We ran rev-vdW-DF2 on Al-terminated θ-CuAl$_2$(001) with adsorbed cyclo[CH$_2$CH$_2$CH$_2$CHCH$_2$CH$_2$CHCH] and found that its shortest bond from adsorbate C to surface Al is 2.04 Å and its longest C-C bond length within the adsorbate is 1.55 Å.
We ran rev-vdW-DF2 on CH$_3$CH(CH$_2$)CH$_3$ on the Al-terminated (100) surface of RuAl and found that its shortest bond from adsorbate C to surface Al is 2.04 Å and its C-C bond length within the adsorbate is 1.53 Å.
We ran rev-vdW-DF2 on CH3CH adsorbed on Al-terminated Al3Ti(110) and found that its shortest bond from adsorbate C to surface Al is 1.99 Å, its shortest bond from adsorbate C to surface Ti is 2.59 Å, its shortest bond from adsorbate H to surface Ti is 2.02 Å, its longest C-H bond length within the adsorbate is 1.15 Å and its C-C bond length within the adsorbate is 1.54 Å.
When CH on the Al-terminated (110) surface of Al$_3$Ta is calculated with rev-vdW-DF2, the shortest bond from adsorbate C to surface Al is 1.93 Å, the shortest bond from adsorbate C to surface Ta is 2.28 Å and the C-H bond length within the adsorbate is 1.09 Å.